According to HSE06 on r²SCAN geometries, an O atom (neighbours Zn at 1.93 Å (which has 4 O), Zn at 2.00 Å (4 O), Zn at 2.02 Å (4 O), In at 2.33 Å (6 O); 3.11 Å from the defect) at an O vacancy (charge +1; the missing O was bonded to 2 In and 2 Zn; nearest metals In at 1.8 Å, Zn at 2.3 Å, Zn at 2.6 Å, In at 2.6 Å and Zn at 3.3 Å) in amorphous In-Zn-O with In:Zn = 2:1 (remark: not checked against measurements; a learned potential made the glass; it may ionize in a larger cell; this form is never the stable one in HSE06) has a ¹⁷O isotropic hyperfine coupling constant of -52.3 MHz, a smallest-magnitude ¹⁷O A-tensor principal component of -35.7 MHz, an intermediate-magnitude principal value of the ¹⁷O hyperfine tensor of -35.9 MHz and a largest-magnitude principal component of the oxygen-17 hyperfine interaction of -85.4 MHz.
According to hybrid DFT (HSE06), S incorporated on the O sublattice (SO) in cubic In2O3 (charge +1, spin 1/2, about C1 symmetry, nucleus: O with 4 In at 2.23 to 2.34 Å and 1 S at 2.38 Å, 2.38 Å from the atom with the most spin) (remark: this charge is never the stable one) has a PAW-sphere p spin population of the atom of 0.350 electrons.
According to HISS, an O vacancy with added N near the interface of amorphous HfO2 on amorphous InGa3Zn2O8 (5.8 Å into the amorphous HfO2 from interface 1) (remark: one site in one model; includes a wider rearrangement of the stack; the same calculation in HSE06 missed its lab check) has a thermodynamic transition level ε(+4/+2) relative to the valence band maximum of amorphous InGa3Zn2O8 of 2.93 eV and a thermodynamic transition level ε(+2/-1) relative to the valence band maximum of amorphous InGa3Zn2O8 of 3.22 eV.
At the G0W0 from r²SCAN + r²SCAN relaxation energies level, Cr incorporated on the Zn sublattice (CrZn) in GaInO4Zn [R3m] (remark: less sure for a partly filled d or f shell; an unsure finite-size correction; the carriers may be the host's own; a charge may not be stable; the host's gap may be too narrow; not converged with the cell's size; not checked against measurements) shows a (4+/3+) level relative to the valence band maximum of 0.51 eV.
According to PBEsol on HSE06 geometries, a vacancy–H defect pair (V_N–H_i) in β-N4Si3 (charge -3, spin 1/2, on the N site with 3 Si at a mean 1.74 Å, about Cs symmetry, nucleus: Si with 1 H at 1.57 Å, 3 N at 1.96 to 2.06 Å and 2 Si at 2.38 Å, with the most spin) has a site spin magnetisation (Voronoi-cell integration) of 0.183 electrons.
According to one-shot HSE06 on r²SCAN+rVV10 orbitals and geometries, an unsupported ultrathin film of rutile-phase SnO2 (P42/mnm) consisting of 6 cation planes parallel to (100) (ε_xx = ε_yy = -2%, clean slab) (remark: this method missed its lab check; the k-mesh can miss a band edge) has a bulk-referenced ionization potential (average of the two surfaces) of 9.38 eV.
At the hybrid DFT (HSE06) level, Be incorporated on the Ga sublattice (BeGa) in beta-Ga2O3 (at the 4i position with 4 O nearest neighbours at 1.85 Å on average) (remark: the host's gap may be too narrow; not checked against measurements) shows a (0/-) level relative to the valence band maximum of 1.23 eV and a (0/-) level's depth below the conduction band minimum of 2.99 eV.
According to transition-state theory on optB88-vdW//r²SCAN+rVV10, tricarbonyl(trimethylenemethane)ruthenium adsorbed on a full inhibitor layer of pivalic acid (bound by tBuCOOH + OH* → C5H9O2* + H2O; 0.7 per nm²) on model SiOCH: methylated a-SiO2, 2.8 Si-CH3 nm⁻², 1.4 OH nm⁻² (1.45 nm² supercell) (remark: not checked against measurements; one patch of a glass that a learned potential made; the slab may have a lower form; with estimated vibrations) has a log10 of the first-order rate constant for molecular desorption in s⁻¹ at 150 °C of 9.8, a log10 of the first-order rate constant for molecular desorption in s⁻¹ at 250 °C of 11.3 and a log10 of the first-order rate constant for molecular desorption in s⁻¹ at 350 °C of 12.3.
According to DFT (r2SCAN), a periodically ordered alloy containing 1 Si_Al per 8 Al lattice sites in AlN [P6_3mc] (hexagonal wurtzite, P3m1-symmetric Al7SiN8 cell with no net charge, shear deformation in the (10-10)[-12-10] system, otherwise stress-free) has a relative volume change at 21% shear strain of -1.1 %, a relative volume change at 24.5% shear strain of -2.0 % and a relative volume change at 28% shear strain of -3.2 %.
At the r²SCAN molecular dynamics level, one impact of a neutral 5 eV H atom on Si(100)-(2×1) surface with all dimers doubly occupied by Br (one per dimer atom) (incident along the normal, aimed at a point 0.1 Å from the highest Si atom, on a line that passes 0.77 Å from Br 2.1 Å above the top and 0.10 Å from Si at the top, slab at 0 K) (remark: not checked against measurements; a longer run might end differently; one trajectory, not a mean) shows a relaxed depth of the H that stays (below the host's highest atom, negative above it) of 0.400 Å, a number of the slab's bonds left broken (between the atoms that remain, after relaxing) of 1 and a number of new bonds in the slab (between the atoms that remain, after relaxing) of 0.00.
According to r²SCAN+rVV10, the etch step HBr(g) → Br (on 4 Cu) + H (on 2 Cu) (HBr breaking its H-Br bond) on bare Cu(100) surface (1.01 nm² surface cell) has a zero-point vibrational energy correction to the reaction energy, separated reactants to product of 0.01 eV.
At the DFT-PBEsol level, lanthanum-doped wurtzite AlN (33.3% of cation sites) ((0001) film, ε_xx = ε_yy = +3%, single SQS cell (Al32La16N48), single ferroelectric domain) (remark: the same calculation in r2SCAN+rVV10 missed its lab check) shows an effective piezoelectric coefficient d33,f of a clamped film along the film normal of 7.70 pm/V.
At the ωB97M-V//PBE0-D3(BJ) level, the gas-phase reaction W((CH3)3CN)2(N(CH3)2)2 → W(CH3C(CH3)N)((CH3)3CN)(N(CH3)2)2 + CH3 (remark: not checked against measurements) shows a Δ_rH(298 K) of 293.1 kJ/mol.
According to DFT (r2SCAN), an O atom (bonded to 1 In, 1 Ga and 2 Zn; 2.93 Å from the defect) at an O vacancy holding two H (charge 0; as two H on metals; the missing O was bonded to 1 In, 1 Ga and 2 Zn; nearest metals Ga at 1.9 Å, Zn at 2.1 Å, Zn at 2.1 Å, In at 2.4 Å and Zn at 3.3 Å) in amorphous 2:1:3 indium-gallium-zinc oxide (remark: not checked against measurements; a learned potential made the glass; with the core hole its sign may differ) has an initial-state O 1s core-level binding energy shift relative to the O average in the defect-free film of 0.26 eV and an O 1s BE shift (initial state only, same atom, defective minus pristine) of 0.05 eV.
At the rev-vdW-DF2 level, an adlayer of dmap on Si-terminated NiSi2(111) (1.54 nm² cell, dmap: 1-dimethylamino-2-propoxide) (remark: not checked against measurements) shows an average formation energy ΔE_form per adsorbed species at 0.7 adsorbates/nm², with gaseous CH4, H2O, NH3 and H2 as references of 2.63 eV, an average formation energy ΔE_form per adsorbed species at 1.3 adsorbates/nm², with gaseous CH4, H2O, NH3 and H2 as references of 2.62 eV, an average formation energy ΔE_form per adsorbed species at 2.0 adsorbates/nm², with gaseous CH4, H2O, NH3 and H2 as references of 2.60 eV, an average formation energy ΔE_form per adsorbed species at 2.6 adsorbates/nm², with gaseous CH4, H2O, NH3 and H2 as references of 2.83 eV, an average formation energy ΔE_form per adsorbed species at 3.3 adsorbates/nm², with gaseous CH4, H2O, NH3 and H2 as references of 2.98 eV and an average formation energy ΔE_form per adsorbed species at 3.9 adsorbates/nm², with gaseous CH4, H2O, NH3 and H2 as references of 3.33 eV.
At the HSE06 on r²SCAN geometries level, GaAs (space group F-43m) doped with Al to 1.4×10²¹ cm⁻³ (6.25% substitution of Ga) (periodically repeated neutral dopants, lattice constants fixed at the undoped r2SCAN values, no SOC) (remark: not checked against measurements) shows a no. of free carriers per dopant (host conduction or valence band) of 0.00, a theoretical host bandgap before doping of 1.300 eV and a theoretical bandgap from the top of the filled bands to the bottom of the empty bands in the doped cell, on the sampled k-mesh of 1.392 eV.
According to ωB97M-V//ωB97X-D3(BJ), gaseous RuMe (name: methylruthenium) (remark: spin-contaminated) has a Ru 5s character of the excess-electron orbital in the relaxed anion of 80 %, a Ru 4d character of the excess-electron orbital in the relaxed anion of 14 %, an excess-electron orbital weight outside the occupied free-atom shells (relaxed anion) of 5 % and an RMS radius of the excess-electron orbital in the relaxed anion of 2.5 Å.
At the LAK on r²SCAN geometries level, a Zn atom (with a share of the trapped electrons; neighbours O at 2.00, 2.00 and 2.18 Å; nearest metal Zn at 2.41 Å; 2.6 Å from the defect) at interstitial H (charge -1; as a hydroxyl; nearest metals Zn at 2.5 Å, Zn at 2.5 Å, Zn at 2.6 Å, Zn at 2.6 Å and Zn at 3.1 Å) in amorphous Ga-Zn oxide (Ga:Zn = 1:5) (remark: such values missed their lab check; a learned potential made the glass; metals trap two of the electrons, and in HSE06 such forms are almost never as stable as charge +1; includes a lasting rearrangement of the glass) shows a ⁶⁷Zn quadrupolar coupling constant C_Q of 19.7 MHz and a η_Q of 0.38.
At the DFT-PBEsol level, delta-Al3Ni2 [P-3m1] (remark: not checked against measurements) shows an A_FS (sum of spin-up and spin-down) of 22.7 Å⁻², a mean Fermi velocity v_F of 7.93 ×10⁵ m/s and a Fermi-level DOS per atom of 0.269 states/(eV atom).
At the r²SCAN+rVV10 level, interstitial C inside the layer in free-standing monolayer 2H-MoS2 (remark: the same atoms are lower as another defect; not checked against measurements) shows a formation energy when neutral (from graphite) of 4.95 eV.
According to ωB97M-V//ωB97X-D3(BJ), gaseous Nb(NtBu)(NEt2)⁺ (rearranged, cation of: (tert-butylimido)(diethylamido)niobium) has a spin multiplicity of the ground state of 2.
According to RPBE, Ir (fcc) sigma-9 (221)[1-10] symmetric tilt boundary containing Th (one solute per 0.89 nm² of boundary area) (remark: the same calculation in r2SCAN missed its lab check) has an E_seg at the most favorable segregation site, relative to a substitutional site in bulk Ir (negative if bound) of -2.13 eV.
According to rev-vdW-DF2, C2H4 adsorbed on Ru(10-11) (remark: this method missed its lab check) has an E_ads (negative if bound) of -1.64 eV and a formation energy with CH4(g) and H2(g) as reference states of 0.71 eV.
At the CCSD(T)//ωB97X-D3(BJ) level, the gas-phase dissociative ionization e⁻ + GeMe2(SiH3) → GeMe(SiH3) + CH3⁺ + 2 e⁻ (remark: not checked against measurements) shows a minimum energy thermochemically required for the reaction at 0 K of 12.06 eV.
At the TASK level, an O vacancy near the interface of HfO2/SiO2 on Si(001) (2.6 Å into the amorphous SiO2 from interface 3, the second interface of SiO2 with HfO2, at a site bonded to 1 Hf + 1 Si) (remark: one site in one model; a metastable level in HSE06; the same calculation in HSE06 missed its lab check) shows an E_t − E_v (+2/+1), Si of 0.02 eV and an E_t − E_v (+1/0), Si of 0.17 eV.
According to binary-encounter-Bethe (BEB) theory on Hartree-Fock orbitals with an ωB97M-V threshold, gaseous MoO(acac)2 (name: bis(acetylacetonato)oxomolybdenum) (remark: not checked against measurements; its ionization threshold is unsure; Hartree-Fock's electronic state may differ from DFT's) has a total electron ionization cross section at 50 eV of 30.3 Å², a total electron ionization cross section at 70 eV of 33.1 Å², a total electron ionization cross section at 100 eV of 33.2 Å², a total electron ionization cross section at 200 eV of 27.4 Å², a total electron ionization cross section at 500 eV of 16.6 Å² and a total electron ionization cross section at 1000 eV of 10.2 Å².
At the rev-vdW-DF2 level, the band of the Mo-O stretch of O bonded to two Hf and Mo (one mode per cell) at the reacting site after the step MoO2Cl2 → MoO2Cl* + Cl* on HfO2(-111) (monoclinic, clean surface) (cell area 1.3 nm²) (remark: such values missed their lab check in r2SCAN+rVV10; the product may have lower forms) shows a harmonic normal-mode frequency of 697 cm-1.
At the RPBE//rev-vdW-DF2 level, the reaction CHCC* → CH* + C2* on Al-terminated RuAl(100) (remark: not checked against measurements) shows a ΔE of reaction with adsorbates at infinite separation of 1.07 eV.
According to DFT-PBEsol, rutile TiO2 with 2 Al for Ti and 1 O vacancy in 8 formula units (lowest arrangement found, (110) film clamped to the lattice of RuO2, space group Cm, the ideal rutile cell's axes a ≤ b, single domain at 0 K and fixed strain) (remark: the same calculation in r2SCAN+rVV10 missed its lab check; the cell is polar, so this may be a frozen ferroelectric's response; undoped rutile TiO2 comes out much too soft) has an avg. static dielectric constant κ of 42.9, a static relative permittivity along the film normal of 30.3, a static dielectric constant ε_0 in the a direction of 31.7, a b-axis static dielectric constant of 31.7 and a total (ionic + electronic) dielectric constant in the c direction of 65.5.
According to r²SCAN-D4//ωB97X-D3(BJ), the gas-phase dissociative electron attachment e⁻ + TiCp2Cl2 → TiCpCl2 + Cp⁻ (remark: not checked against measurements) has a minimum energy thermochemically required for the reaction at 0 K of 0.65 eV.
According to ωB97X-D3(BJ), gaseous CrOBr2⁻ (quartet, anion of: dibromooxochromium) has an interatomic distance d(Cr-O) of 1.601 Å, a centre-to-ligand Cr–Br distance of 2.421 Å, a Br–Cr–Br valence angle of 121 deg, a θ_min(Br–Cr–O) of 119 deg and a maximum Br-Cr-O angle of 120 deg.
At the B2GP-PLYP-D3(BJ)//ωB97X-D3(BJ) level, gaseous MgH(NMe2) (name: (dimethylamido)hydridomagnesium) (remark: not checked against measurements) shows a vertical ionisation energy (VIE) of 7.52 eV, an adiabatic IE of 7.26 eV, an adiabatic EA of 0.24 eV and a VDE (anion) of 0.80 eV.